[DFT (r2SCAN)] PtGe₂ [Pnnm, orthorhombic], (110)-oriented surface, t_film = 16.9 Å: density of states N(E) averaged over approximately EF ± 0.4 eV = 0.327 states/eV per atom
[SCAN+rVV10] MgBe₂Zn₂S₅ [R3m, rhombohedral] (remark: doubtful: it includes the strain energy of another functional's geometry): ΔHf = -1.2 eV/atom